Relaxed structures from a DFT study of interstitial B at the Lomer edge dislocation in C (Fd-3m)

They can include metastable forms and reference structures, such as a clean host or a free molecule. Learned potentials proposed many of the starting structures, and made any amorphous part.

The defect in the dipole's cell (BC560, charge +1), relaxed in r2SCAN:
561
Lattice="12.608 -12.6352 -1.2587 12.6073 12.6352 1.2585 0 0 10.0687" pbc="T T T"
C 12.614 -11.273 0
C 13.985 -10.377 -0.001
C 11.473 -10.338 0
C 12.908 -7.666 -0.001
C 15.448 -7.681 -0.001
C 7.974 -7.575 -0.001
C 10.432 -7.638 -0.001
C 11.683 -6.761 -0.001
C 14.19 -6.766 -0.001
C 16.757 -6.771 -0.001
C 6.722 -6.739 -0.001
C 9.221 -6.746 -0.001
C 5.484 -4.233 0
C 7.96 -4.234 0
C 10.391 -4.135 0
C 12.852 -4.069 0.001
C 15.4 -4.024 0
C 18.046 -3.954 -0.016
C 20.713 -4.02 0.019
C 6.722 -3.435 -0.001
C 4.315 -3.305 0
C 9.128 -3.306 0
C 11.543 -3.189 0
C 14.037 -3.139 0
C 16.614 -3.053 -0.004
C 19.465 -3.057 0.032
C 22.08 -3.104 0.007
C 5.922 -0.848 0
C 7.517 -0.849 -0.001
C 0.997 -0.471 0
C 3.503 -0.544 0
C 9.933 -0.543 0
C 12.43 -0.463 0.001
C 14.931 -0.395 0.007
C 23.69 -0.426 0.001
C 21.109 -0.325 0.002
C 17.41 -0.191 0.039
C 19.429 -2.091 1.25
C 17.664 -1.133 1.25
C 12.475 -12.16 1.259
C 14.068 -9.482 1.258
C 11.56 -9.446 1.258
C 12.868 -8.562 1.258
C 15.416 -8.594 1.258
C 10.397 -8.509 1.257
C 6.723 -5.904 1.258
C 9.22 -5.899 1.258
C 11.681 -5.878 1.258
C 14.187 -5.858 1.257
C 16.757 -5.839 1.254
C 19.344 -5.846 1.258
C 5.472 -5.069 1.258
C 7.974 -5.07 1.258
C 10.43 -5.006 1.258
C 12.901 -4.966 1.258
C 15.442 -4.936 1.257
C 18.047 -4.887 1.254
C 6.721 -2.626 1.258
C 4.38 -2.439 1.258
C 9.061 -2.44 1.258
C 11.452 -2.296 1.259
C 13.95 -2.245 1.26
C 16.543 -2.164 1.259
C 22.121 -2.193 1.263
C 5.637 -1.675 1.258
C 7.804 -1.676 1.258
C 3.321 -1.432 1.259
C 10.118 -1.432 1.258
C 12.581 -1.353 1.26
C 15.094 -1.289 1.261
C 23.546 -1.311 1.261
C 20.926 -1.203 1.26
C 5.171 1.192 1.258
C 8.269 1.191 1.258
C 2.539 1.314 1.258
C 10.896 1.315 1.259
C 13.42 1.376 1.262
C 22.745 1.43 1.259
C 15.874 1.472 1.272
C 18.227 1.682 1.261
C 20.405 1.653 1.254
C 6.721 2.077 1.258
C 3.979 2.189 1.258
C 9.462 2.186 1.258
C 12.058 2.261 1.26
C 14.556 2.321 1.266
C 21.671 2.424 1.254
C 16.965 2.451 1.261
C 19.324 2.616 1.254
C 5.431 4.911 1.258
C 8.023 4.904 1.259
C 10.611 4.944 1.259
C 13.142 4.973 1.259
C 15.614 5.008 1.259
C 18.076 5.065 1.258
C 6.73 5.849 1.258
C 9.313 5.845 1.26
C 11.869 5.864 1.259
C 14.367 5.879 1.259
C 16.83 5.894 1.258
C 15.662 8.502 1.258
C 10.68 8.59 1.263
C 13.206 8.562 1.26
C 14.508 9.445 1.259
C 12.019 9.484 1.26
C 12.613 -11.272 2.516
C 13.985 -10.377 2.516
C 11.472 -10.338 2.516
C 12.908 -7.666 2.516
C 15.449 -7.68 2.516
C 7.974 -7.576 2.517
C 10.432 -7.638 2.517
C 11.683 -6.762 2.517
C 14.19 -6.766 2.516
C 16.758 -6.77 2.516
C 6.723 -6.739 2.517
C 9.221 -6.747 2.517
C 5.483 -4.233 2.517
C 7.961 -4.234 2.517
C 10.393 -4.135 2.517
C 12.857 -4.069 2.517
C 15.406 -4.025 2.516
C 18.026 -3.953 2.511
C 20.67 -3.98 2.52
C 6.722 -3.435 2.517
C 4.314 -3.305 2.517
C 9.13 -3.306 2.517
C 11.548 -3.19 2.517
C 14.05 -3.142 2.517
C 16.639 -3.074 2.515
C 22.037 -3.095 2.52
C 19.354 -2.993 2.516
C 5.923 -0.848 2.517
C 7.518 -0.849 2.517
C 0.991 -0.471 2.517
C 3.501 -0.544 2.517
C 9.937 -0.544 2.517
C 12.443 -0.466 2.518
C 14.968 -0.409 2.52
C 23.675 -0.425 2.518
C 17.571 -0.295 2.52
C 21.067 -0.319 2.518
C 5.002 0.313 2.517
C 8.438 0.313 2.517
C 2.399 0.429 2.517
C 11.038 0.43 2.517
C 13.563 0.486 2.519
C 22.567 0.542 2.517
C 16.063 0.571 2.522
C 18.512 0.847 2.515
C 20.123 0.831 2.514
C 6.722 3.002 2.517
C 4.045 3.095 2.517
C 9.399 3.091 2.517
C 11.978 3.155 2.518
C 14.477 3.206 2.52
C 16.909 3.311 2.519
C 21.738 3.294 2.515
C 19.327 3.426 2.516
C 5.412 3.977 2.517
C 8.035 3.972 2.517
C 10.639 4.034 2.518
C 13.178 4.079 2.519
C 15.646 4.139 2.518
C 18.087 4.229 2.516
C 20.568 4.223 2.516
C 16.832 6.74 2.517
C 9.321 6.768 2.524
C 11.875 6.769 2.519
C 14.372 6.76 2.518
C 15.623 7.632 2.517
C 8.054 7.707 2.528
C 10.629 7.681 2.521
C 13.156 7.667 2.518
C 14.596 10.338 2.517
C 12.096 10.38 2.519
C 13.462 11.276 2.518
C 12.475 -12.16 3.774
C 14.068 -9.481 3.775
C 11.56 -9.446 3.775
C 12.868 -8.562 3.775
C 15.416 -8.594 3.775
C 10.397 -8.51 3.776
C 6.723 -5.904 3.775
C 9.22 -5.899 3.775
C 11.682 -5.878 3.775
C 14.188 -5.858 3.775
C 16.756 -5.84 3.775
C 19.338 -5.841 3.775
C 5.471 -5.069 3.775
C 7.974 -5.07 3.775
C 10.431 -5.006 3.775
C 12.902 -4.966 3.775
C 15.443 -4.937 3.775
C 18.042 -4.889 3.775
C 6.721 -2.626 3.775
C 4.379 -2.439 3.775
C 9.063 -2.44 3.775
C 11.456 -2.296 3.775
C 13.962 -2.247 3.775
C 16.569 -2.174 3.775
C 22.099 -2.189 3.775
C 19.356 -2.068 3.775
C 5.637 -1.675 3.775
C 7.805 -1.676 3.775
C 3.32 -1.432 3.775
C 10.12 -1.432 3.775
C 12.588 -1.355 3.775
C 15.116 -1.297 3.775
C 23.535 -1.311 3.775
C 17.747 -1.176 3.775
C 20.901 -1.195 3.775
C 5.17 1.192 3.775
C 8.269 1.191 3.775
C 2.539 1.314 3.775
C 10.898 1.315 3.775
C 13.426 1.372 3.775
C 22.742 1.43 3.775
C 15.896 1.452 3.775
C 18.232 1.674 3.775
C 20.41 1.662 3.775
C 6.72 2.077 3.775
C 3.979 2.19 3.775
C 9.463 2.186 3.775
C 12.06 2.26 3.775
C 14.564 2.313 3.775
C 16.972 2.444 3.775
C 21.672 2.428 3.775
C 19.325 2.616 3.775
C 5.43 4.913 3.775
C 8.021 4.906 3.776
C 10.61 4.945 3.777
C 13.141 4.974 3.776
C 15.615 5.008 3.775
C 18.077 5.064 3.775
C 9.311 5.847 3.778
C 6.727 5.852 3.776
C 11.868 5.864 3.776
C 14.367 5.879 3.775
C 16.83 5.894 3.775
C 15.659 8.502 3.775
C 10.661 8.597 3.778
C 13.198 8.564 3.776
C 14.503 9.445 3.776
C 12.005 9.485 3.776
C 12.614 -11.273 5.033
C 13.985 -10.377 5.033
C 11.473 -10.338 5.033
C 12.908 -7.666 5.034
C 15.449 -7.68 5.034
C 7.974 -7.575 5.034
C 10.432 -7.638 5.034
C 11.683 -6.762 5.034
C 14.19 -6.766 5.034
C 16.758 -6.77 5.034
C 6.722 -6.739 5.034
C 9.221 -6.747 5.034
C 5.483 -4.233 5.033
C 7.961 -4.234 5.033
C 10.393 -4.135 5.033
C 12.857 -4.069 5.033
C 15.406 -4.025 5.034
C 18.026 -3.953 5.039
C 20.67 -3.979 5.03
C 6.722 -3.435 5.033
C 4.314 -3.305 5.033
C 9.13 -3.306 5.033
C 11.548 -3.19 5.033
C 14.05 -3.142 5.033
C 16.639 -3.074 5.035
C 22.037 -3.095 5.03
C 19.354 -2.993 5.033
C 5.922 -0.848 5.034
C 7.518 -0.849 5.033
C 0.991 -0.471 5.033
C 3.501 -0.544 5.033
C 9.937 -0.544 5.033
C 12.443 -0.466 5.032
C 14.968 -0.409 5.03
C 23.675 -0.425 5.032
C 17.571 -0.295 5.03
C 21.067 -0.319 5.032
C 5.002 0.314 5.034
C 8.438 0.313 5.033
C 2.399 0.429 5.033
C 11.038 0.43 5.033
C 13.563 0.485 5.031
C 22.567 0.542 5.033
C 16.063 0.571 5.028
C 18.512 0.847 5.035
C 20.123 0.831 5.036
C 6.722 3.002 5.034
C 4.045 3.095 5.034
C 9.399 3.091 5.033
C 11.979 3.154 5.033
C 14.477 3.206 5.03
C 16.909 3.311 5.031
C 21.738 3.294 5.035
C 19.327 3.425 5.034
C 5.411 3.978 5.034
C 8.034 3.973 5.034
C 10.639 4.033 5.033
C 13.178 4.079 5.032
C 15.646 4.139 5.032
C 18.087 4.229 5.034
C 20.568 4.223 5.034
C 16.832 6.74 5.033
C 9.313 6.777 5.034
C 11.871 6.771 5.034
C 14.371 6.761 5.033
C 15.622 7.632 5.033
C 8.034 7.727 5.034
C 10.622 7.685 5.034
C 13.153 7.668 5.033
C 14.593 10.338 5.034
C 12.088 10.381 5.034
C 13.458 11.277 5.034
C 12.479 -12.161 6.291
C 14.068 -9.482 6.292
C 11.56 -9.446 6.292
C 12.868 -8.562 6.292
C 15.416 -8.595 6.292
C 10.397 -8.51 6.293
C 6.722 -5.904 6.292
C 9.22 -5.899 6.292
C 11.682 -5.878 6.292
C 14.187 -5.858 6.292
C 16.757 -5.839 6.296
C 19.344 -5.846 6.292
C 5.471 -5.069 6.292
C 7.974 -5.07 6.292
C 10.43 -5.006 6.292
C 12.901 -4.966 6.292
C 15.442 -4.936 6.292
C 18.047 -4.887 6.296
C 6.721 -2.626 6.292
C 4.38 -2.439 6.292
C 9.061 -2.44 6.292
C 11.452 -2.296 6.291
C 13.95 -2.245 6.29
C 16.543 -2.164 6.291
C 22.121 -2.193 6.287
C 19.429 -2.091 6.3
C 5.637 -1.675 6.292
C 7.804 -1.676 6.292
C 3.321 -1.432 6.292
C 10.118 -1.432 6.292
C 12.581 -1.353 6.29
C 15.094 -1.289 6.288
C 23.546 -1.311 6.289
C 20.926 -1.203 6.29
C 17.664 -1.133 6.3
C 5.171 1.192 6.292
C 8.269 1.191 6.292
C 2.539 1.314 6.292
C 10.896 1.315 6.291
C 13.42 1.376 6.288
C 22.745 1.43 6.291
C 15.874 1.472 6.278
C 18.227 1.682 6.289
C 20.405 1.653 6.296
C 6.72 2.077 6.292
C 3.979 2.189 6.292
C 9.462 2.186 6.292
C 12.058 2.261 6.291
C 14.556 2.321 6.284
C 21.671 2.424 6.296
C 16.965 2.451 6.289
C 19.324 2.615 6.296
C 5.43 4.913 6.292
C 8.021 4.906 6.291
C 10.61 4.944 6.29
C 13.142 4.973 6.291
C 15.614 5.008 6.291
C 18.076 5.065 6.292
C 9.311 5.846 6.289
C 6.727 5.852 6.292
C 11.868 5.863 6.291
C 14.367 5.879 6.291
C 16.83 5.894 6.292
C 15.659 8.502 6.292
C 10.661 8.597 6.29
C 13.198 8.564 6.291
C 14.503 9.445 6.292
C 12.005 9.485 6.291
C 12.852 -4.069 7.549
C 20.713 -4.02 7.531
C 14.037 -3.139 7.55
C 19.465 -3.057 7.518
C 22.08 -3.104 7.543
C 12.43 -0.463 7.549
C 14.931 -0.395 7.543
C 23.69 -0.426 7.549
C 21.109 -0.325 7.548
C 17.41 -0.191 7.511
C 11.034 0.43 7.55
C 13.55 0.488 7.548
C 22.578 0.541 7.548
C 16.018 0.606 7.525
C 11.978 3.155 7.55
C 14.475 3.207 7.548
C 16.905 3.315 7.549
C 10.639 4.034 7.55
C 13.177 4.079 7.549
C 15.643 4.142 7.549
C 9.321 6.768 7.544
C 11.875 6.769 7.548
C 14.372 6.76 7.55
C 8.054 7.707 7.54
C 10.63 7.681 7.546
C 13.156 7.667 7.549
C 14.596 10.338 7.55
C 12.096 10.38 7.549
C 13.462 11.276 7.549
C 12.614 -11.273 7.551
C 13.985 -10.377 7.551
C 11.473 -10.338 7.551
C 12.908 -7.666 7.551
C 15.448 -7.681 7.551
C 7.974 -7.575 7.551
C 10.433 -7.638 7.551
C 11.683 -6.761 7.551
C 14.19 -6.766 7.551
C 16.757 -6.771 7.551
C 6.722 -6.739 7.551
C 9.221 -6.746 7.551
C 5.484 -4.233 7.551
C 7.96 -4.234 7.55
C 10.391 -4.135 7.55
C 15.4 -4.024 7.55
C 18.046 -3.954 7.566
C 6.722 -3.435 7.551
C 4.315 -3.305 7.551
C 9.128 -3.306 7.55
C 11.543 -3.189 7.55
C 16.614 -3.053 7.554
C 5.922 -0.848 7.551
C 7.517 -0.849 7.551
C 0.997 -0.471 7.55
C 3.503 -0.544 7.551
C 9.933 -0.543 7.55
C 5.002 0.313 7.551
C 8.437 0.312 7.55
C 2.4 0.428 7.55
C 20.127 0.812 7.562
C 18.467 0.862 7.555
C 6.722 3.002 7.551
C 4.045 3.095 7.551
C 9.398 3.091 7.55
C 21.737 3.293 7.552
C 19.326 3.427 7.551
C 5.412 3.977 7.551
C 8.035 3.972 7.55
C 18.085 4.23 7.55
C 20.568 4.224 7.551
C 16.832 6.74 7.55
C 15.622 7.632 7.55
C 12.479 -12.161 8.811
C 14.068 -9.482 8.809
C 11.56 -9.446 8.809
C 12.868 -8.563 8.809
C 15.416 -8.595 8.809
C 10.396 -8.509 8.809
C 6.723 -5.904 8.809
C 9.22 -5.899 8.809
C 11.681 -5.878 8.809
C 14.187 -5.858 8.809
C 16.757 -5.841 8.809
C 19.347 -5.849 8.809
C 5.471 -5.069 8.809
C 7.974 -5.07 8.809
C 10.43 -5.005 8.809
C 12.9 -4.965 8.809
C 15.442 -4.935 8.809
C 18.052 -4.893 8.809
C 6.72 -2.626 8.809
C 4.382 -2.439 8.809
C 9.058 -2.44 8.809
C 11.441 -2.295 8.809
C 13.912 -2.241 8.809
C 19.808 -2.202 8.809
C 22.218 -2.195 8.809
C 16.41 -2.144 8.809
C 5.637 -1.676 8.809
C 7.803 -1.676 8.809
C 3.324 -1.433 8.809
C 10.113 -1.432 8.809
C 12.565 -1.353 8.809
B 18.675 -1.43 8.809
C 15.039 -1.291 8.809
C 23.581 -1.319 8.809
C 21.077 -1.23 8.809
C 17.362 -0.988 8.809
C 5.171 1.192 8.809
C 8.268 1.191 8.809
C 2.539 1.313 8.809
C 10.894 1.316 8.809
C 13.417 1.377 8.809
C 22.744 1.429 8.809
C 15.87 1.476 8.809
C 18.217 1.69 8.809
C 20.401 1.652 8.809
C 6.721 2.076 8.809
C 3.979 2.189 8.809
C 9.462 2.186 8.809
C 12.057 2.261 8.809
C 14.554 2.321 8.809
C 21.67 2.423 8.809
C 16.958 2.456 8.809
C 19.322 2.617 8.809
C 5.431 4.911 8.81
C 8.023 4.904 8.809
C 10.611 4.944 8.808
C 13.142 4.973 8.809
C 15.613 5.008 8.809
C 18.075 5.065 8.809
C 6.73 5.849 8.809
C 9.313 5.845 8.807
C 11.869 5.863 8.808
C 14.367 5.879 8.809
C 16.829 5.894 8.809
C 15.662 8.502 8.809
C 10.68 8.59 8.804
C 13.206 8.562 8.808
C 14.508 9.445 8.809
C 12.02 9.483 8.807
C 5.002 0.313 10.068
C 8.437 0.312 10.068
C 2.4 0.428 10.068
C 11.034 0.43 10.069
C 13.55 0.489 10.071
C 22.578 0.541 10.07
C 16.018 0.606 10.094
C 20.127 0.812 10.057
C 18.467 0.862 10.064
C 6.722 3.002 10.068
C 4.045 3.095 10.068
C 9.399 3.091 10.068
C 11.978 3.155 10.069
C 14.475 3.208 10.07
C 16.905 3.315 10.07
C 21.737 3.293 10.067
C 19.326 3.427 10.067
C 5.412 3.977 10.068
C 8.036 3.972 10.068
C 10.639 4.034 10.068
C 13.177 4.079 10.069
C 15.643 4.142 10.069
C 18.085 4.23 10.068
C 20.568 4.224 10.067
C 16.832 6.74 10.068
C 9.323 6.768 10.068
C 11.876 6.769 10.068
C 14.373 6.76 10.068
C 15.623 7.632 10.068
C 8.057 7.704 10.068
C 10.632 7.681 10.068
C 13.158 7.667 10.068
C 14.603 10.338 10.068
C 12.122 10.38 10.068
C 13.471 11.275 10.068
